Relaxed structures from a DFT study of a Si vacancy near the interface of SiO2 on Si0.75Ge0.25(001) strained to Si

They can include metastable forms and reference structures, such as a clean host or a free molecule. Learned potentials proposed many of the starting structures, and made any amorphous part.

A periodic cell (Ge40H12O138Si225, charge -2), relaxed in HSE06:
415
Lattice="10.8886 10.8886 0 -10.8886 10.8886 0 0.5327 0.1803 30.2467" pbc="T T T"
O -8.058 8.202 0.174
O 2.829 8.201 0.174
O -2.565 2.723 0.284
O -2.547 13.604 0.259
Si 1.67 7.111 0.617
Si -6.938 9.322 0.649
Si 4.422 15.014 0.645
Si 1.679 17.992 0.615
Si 3.948 9.321 0.651
Si -9.594 12.151 0.713
Si 1.296 12.151 0.711
Si -6.484 15.003 0.651
Si -3.42 7.378 0.782
Si -1.723 9.105 0.752
Si -3.623 12.457 0.761
Si 7.254 12.462 0.788
Si -3.422 18.266 0.782
Si -1.728 19.994 0.763
Si -1.455 3.79 0.878
Si -1.426 14.662 0.853
Si 2.822 5.421 1.858
Si 2.837 16.313 1.856
Si -2.574 5.529 2.004
Si -5.293 8.205 1.952
Si 0.105 8.208 1.98
Si 5.592 8.203 1.954
Si -8.054 10.926 1.986
Si 2.83 10.921 1.985
Si -2.555 16.408 1.977
Si 0.107 19.092 1.978
Si -2.58 10.854 2.087
Si 8.302 10.852 2.104
Si -5.199 13.65 2.052
Si 5.68 13.656 2.065
Si 0.062 2.603 2.175
Si 0.07 13.487 2.178
Si 1.51 4.07 3.314
Si -6.675 6.785 3.262
Si 4.208 6.782 3.262
Si -6.667 12.298 3.326
Si 4.213 12.295 3.325
Si 1.517 14.958 3.307
Si -3.9 4.152 3.408
Si -1.18 6.815 3.381
Si -9.41 9.554 3.35
Si -4.019 9.562 3.397
Si 1.477 9.554 3.35
Si 6.861 9.554 3.409
Si -3.886 15.037 3.393
Si -1.181 17.696 3.378
Si -1.267 12.171 3.512
Si 9.62 12.175 3.519
Si -8.009 8.173 4.658
Si -2.578 8.204 4.701
Si 2.874 8.174 4.658
Si -8.006 13.656 4.71
Si 2.877 13.651 4.706
Ge -5.347 16.342 4.736
Ge 0.153 16.296 4.747
Ge 5.531 16.344 4.745
Si -2.587 19.078 4.708
Si -2.579 2.761 4.778
Ge 0.149 5.415 4.752
Ge 0.128 10.827 4.831
Ge -5.365 10.917 4.778
Ge 5.512 10.918 4.782
Si -2.572 13.645 4.772
Ge 0.129 21.716 4.837
Ge 1.536 6.837 6.127
Ge -3.938 6.856 6.116
Si -6.716 9.505 6.125
Si 4.157 9.51 6.129
Ge -9.368 12.294 6.143
Ge 1.517 12.289 6.137
Si -6.692 14.98 6.147
Si 4.186 14.972 6.144
Ge -3.944 17.734 6.14
Ge 1.54 17.718 6.123
Si -1.226 4.072 6.162
Si -1.268 9.49 6.182
Ge -3.951 12.302 6.17
Ge 6.926 12.306 6.171
Si -1.218 14.949 6.162
Si -1.277 20.373 6.181
Si 0.122 2.744 7.541
Si -2.585 5.454 7.49
Si 2.874 5.458 7.535
Si -5.325 8.199 7.511
Si 0.117 8.167 7.525
Si 5.54 8.207 7.518
Si -8.031 10.876 7.503
Si -2.584 10.891 7.538
Si 2.839 10.879 7.515
Si 8.29 10.892 7.534
Si 0.129 13.616 7.545
Si -5.335 13.657 7.533
Si 5.536 13.656 7.538
Si -2.577 16.318 7.501
Si 2.87 16.329 7.536
Si 0.115 19.044 7.513
Si -6.7 12.275 8.837
Si 1.487 20.409 8.845
Si 1.506 4.088 8.874
Si -1.25 6.812 8.858
Si 4.202 6.849 8.899
Si -3.95 9.531 8.879
Si 1.486 9.52 8.878
Si 6.912 9.545 8.881
Si -1.243 12.267 8.905
Si 4.167 12.277 8.851
Si 9.627 12.281 8.887
Si -3.93 14.977 8.878
Si 1.508 14.954 8.884
Si 6.937 15.01 8.852
Si -1.24 17.685 8.858
Si 4.218 17.721 8.874
Ge 0.105 5.442 10.245
Si -2.584 8.167 10.236
Ge -5.347 10.914 10.225
Ge 5.498 10.916 10.249
Si -8.008 13.634 10.224
Si 8.275 13.684 10.23
Si -2.597 19.054 10.193
Si 2.869 19.093 10.217
Ge 0.111 21.761 10.239
Si 2.856 8.22 10.28
Ge 0.105 10.857 10.286
Si -2.575 13.647 10.274
Si 2.867 13.622 10.268
Ge -5.308 16.341 10.259
Ge 0.108 16.296 10.253
Ge 5.564 16.334 10.283
Ge 1.522 1.388 11.623
Si -1.271 4.104 11.648
Si 9.602 9.495 11.585
Si -6.723 9.576 11.62
Ge 6.841 12.383 11.616
Si -6.668 14.952 11.633
Ge 1.537 17.694 11.606
Ge 1.508 6.81 11.661
Ge 6.971 6.843 11.672
Ge -3.94 6.851 11.697
Si -1.259 9.461 11.669
Si 4.182 9.565 11.705
Ge 1.525 12.244 11.678
Ge -3.979 12.297 11.654
Si -1.25 14.979 11.703
Si 4.197 14.96 11.685
Si 8.197 10.91 12.825
Si 0.098 19.019 12.921
Si 0.118 2.755 12.955
Si 2.924 5.439 13.002
Si 5.564 8.209 13.024
Si -5.371 8.265 12.993
Si -2.661 10.819 12.965
Si 0.135 13.607 13.022
Si 2.889 16.335 13.048
Si -2.591 5.442 13.084
Si 0.1 8.121 13.072
Si -8.016 10.921 13.051
Si 2.845 10.894 13.15
Si -5.317 13.68 13.077
Si -2.597 16.332 13.097
Si 5.482 13.663 13.168
Si 9.558 12.243 14.125
Si -1.276 12.165 14.229
Si 1.417 20.407 14.246
Si 1.528 4.069 14.29
Si 6.935 9.628 14.295
Si 4.312 6.764 14.363
Si 1.518 9.404 14.433
Si -4.034 9.56 14.416
Si -6.679 12.321 14.432
Si 1.534 14.946 14.381
Si -1.216 17.743 14.388
Si 4.197 17.821 14.364
Si -1.26 6.792 14.485
Si 6.91 15.04 14.479
Si -4.012 15.057 14.485
Si 4.13 12.289 14.602
Si 10.511 10.506 15.343
Ge 8.78 8.752 15.541
Si 0.025 10.763 15.592
Si 8.295 13.517 15.62
Si -2.554 13.557 15.605
Ge 0.144 16.313 15.727
Si 2.725 19.111 15.687
Si 2.914 2.869 15.774
Ge 0.185 5.362 15.763
Ge -5.196 5.77 15.835
Si 2.979 8.083 15.778
Si -2.644 8.235 15.775
Ge 5.888 5.855 15.937
Ge 5.546 10.822 15.855
Ge -5.331 10.975 15.895
Si 2.971 13.899 15.975
O 1.013 11.845 16.324
O 11.01 11.124 16.777
O 2.049 2.017 16.909
Si -0.866 3.531 16.873
Si 4.151 4.535 16.937
Si -0.922 14.573 16.93
Si 1.807 6.522 17.074
Si -6.958 9.649 17.074
Si -1.504 9.785 17.066
Si -3.586 12.134 17.138
Si 7.15 12.074 17.069
Si 4.079 15.604 17.118
Si 1.64 17.545 17.073
Si 4.539 9.126 17.241
Si 0.518 1.696 17.355
Si 0.714 12.979 17.443
Ge -3.983 7.201 17.47
O 2.221 13.597 17.46
O 2.921 5.447 17.589
O -2.54 10.948 17.615
O 2.878 16.613 17.635
O 8.127 10.947 17.725
Si 8.175 9.281 17.807
H -7.878 10.567 17.796
H -1.304 3.929 18.226
H 3.66 9.92 18.163
O 6.568 13.051 18.242
O -6.053 14.642 18.203
H -1.451 15.004 18.24
O 0.771 18.186 18.293
O 1.058 7.183 18.367
O -0.933 8.962 18.37
O -3.986 13.053 18.433
O 4.875 15.075 18.439
Si -5.572 8.588 18.588
O -1.297 19.909 18.643
O 0.226 12.196 18.772
O 0.357 1.508 18.944
Si 6.203 8.261 18.868
Si -4.697 14.398 19.029
O -3.712 15.681 19.047
O -3.422 4.504 19.129
Si -0.283 7.666 19.105
Si 6.192 14.379 19.06
O -1.64 17.372 19.108
O -1.334 6.418 19.15
Si -0.549 18.571 19.156
Si -2.914 6.04 19.35
O -4.952 9.861 19.444
Si -3.237 17.194 19.532
O -6.145 7.561 19.748
O 6.214 9.718 19.766
O 4.978 7.505 19.854
Si -0.017 12.156 20.357
Si -0.048 1.234 20.457
O -5.158 14.088 20.544
O 0.127 8.145 20.598
O 5.793 13.968 20.556
O 0.027 18.926 20.641
O -1.597 12.089 20.75
O 9.237 12.021 20.784
O -3.144 6.335 20.949
Si -5.266 10.428 20.93
O 0.656 10.787 20.919
O 0.631 13.495 20.95
O 0.586 21.581 20.91
O 4.668 11.618 21.029
O -6.235 11.708 20.95
Si 5.659 10.339 21.132
O 3.231 13.783 21.242
O -3.095 17.122 21.181
O 0.542 2.493 21.255
O -7.717 13.798 21.287
Si 4.606 7.631 21.406
Si -6.329 7.697 21.353
Si 4.705 13.179 21.439
Si -6.215 13.256 21.424
Si 0.017 9.44 21.552
O -3.875 10.885 21.591
Si -0.062 20.248 21.563
O 1.534 4.897 21.748
O 3.067 7.161 21.654
O 1.62 15.831 21.659
O 3.05 18.142 21.717
O -6.002 9.236 21.755
O -1.559 9.709 21.832
Si -2.32 11.135 21.846
Si 1.78 14.209 21.813
O 4.853 9.165 21.917
O 9.26 9.646 21.879
O 6.963 10.926 21.906
Si 8.554 11.1 21.942
Si 1.743 3.283 21.955
O -5.339 6.743 22.196
Si -3.862 6.131 22.388
O 5.515 6.677 22.355
Si 2.336 6.045 22.554
Si -3.889 16.986 22.563
Si 2.353 16.954 22.557
O -3.931 4.573 22.843
O -5.675 13.393 22.949
O 0.759 9.17 22.953
O 5.206 13.415 22.966
O -3.923 15.431 23.03
O 0.716 19.996 22.952
O -2.161 11.819 23.296
O 1.536 13.701 23.325
O 3.465 5.231 23.384
O 8.876 11.78 23.372
O 3.51 16.146 23.351
O 1.642 2.808 23.491
O -3.134 6.945 23.591
O 1.378 6.736 23.654
O 1.374 17.578 23.675
Si 6.207 14.376 23.792
O -3.212 17.859 23.751
Si -4.736 14.326 23.875
Si 0.682 8.097 24.149
H 1.996 14.121 24.055
H 2.052 3.325 24.188
Si 0.668 18.945 24.163
O -0.841 7.767 24.51
O 7.24 13.438 24.603
O -0.837 18.591 24.557
Si -2.802 12.065 24.744
O -3.744 13.37 24.716
Si 8.127 12.095 24.753
Si 3.908 5.111 24.913
Si -2.273 7.209 24.932
O 5.347 15.202 24.893
Si 3.945 15.99 24.884
O -5.646 15.111 24.959
Si -2.281 18.117 25.029
O -3.667 10.753 25.176
O 7.212 10.82 25.204
O 1.392 19.573 25.447
O 1.393 8.694 25.455
O 2.753 15.1 25.543
O 2.684 4.304 25.613
O 4.131 6.564 25.561
O 4.085 17.434 25.578
O -2.111 5.807 25.745
O -1.569 12.346 25.753
O 9.304 12.367 25.823
O -2.149 16.711 25.835
O -2.933 8.324 25.918
O 8.023 8.403 25.993
O -5.443 8.812 25.976
O 5.49 8.829 25.987
H -8.036 10.632 26.123
H 2.877 10.627 26.122
Si -3.993 9.523 26.176
Si 6.923 9.573 26.199
O 0.765 13.586 26.401
O 0.754 2.716 26.461
Si -8.744 9.458 26.642
Si 2.173 9.451 26.645
Si -6.352 7.652 26.665
Si 4.582 7.659 26.657
Si 2.039 14.47 26.845
Si -0.735 2.26 26.933
Si 2.028 3.597 26.902
Si -0.725 13.123 26.879
Si -1.9 5.214 27.235
O -1.53 3.635 27.282
O -7.662 8.394 27.261
O 3.262 8.388 27.25
O -1.513 14.493 27.262
Si -1.904 16.07 27.29
O -7.745 13.532 27.569
O 3.129 13.536 27.578
O -3.965 10.17 27.669
O 6.931 10.207 27.695
O -5.562 15.047 27.687
O 5.319 15.054 27.667
O -5.516 6.844 27.803
O 5.42 6.838 27.788
O 1.112 9.946 27.769
O 1.629 15.685 27.814
O 1.074 20.849 27.754
O 1.639 4.775 27.919
O -0.687 6.055 27.932
O -3.28 5.422 28.042
O -5.513 12.342 27.994
O 5.367 12.356 28
O -0.699 16.917 27.992
O -0.533 1.2 28.148
O -0.523 12.056 28.087
O -3.267 16.242 28.131
Si -6.304 13.723 28.265
Si 4.575 13.736 28.263
Si 6.033 16.355 28.344
Si -4.852 16.344 28.368
Si -4.724 11.127 28.732
Si 6.153 11.148 28.75
Si 0.574 5.565 28.829
Si 0.157 10.754 28.79
Si 11.034 10.763 28.806
Si 0.605 16.421 28.817
O -0.945 9.736 29.415
O 9.934 9.745 29.429
O 1.379 6.773 29.533
O 1.416 17.62 29.528
H -3.163 7.315 29.596
O -5.771 10.214 29.562
O 5.104 10.225 29.565
H -3.172 18.219 29.595
O -3.65 11.838 29.697
O 7.215 11.859 29.726
O -6.48 14.027 29.847
O 4.405 14.05 29.842
O -0.007 4.525 29.901
O 0.071 15.345 29.884
O 5.801 16.255 29.95
H 2.363 2.385 29.977
H 2.38 13.271 29.982
O -5.13 16.27 29.967
O -9.891 11.209 30.099
O 0.98 11.23 30.09
